Computed values

vdW-DF2 run on RuCu3 in Cmmm finished: formation energy = 0.15 eV atom⁻¹
HSE06 run on NbO2 in Pa-3 (remark: without LO-TO splitting) finished: highest Γ-point phonon frequency = 526 cm⁻¹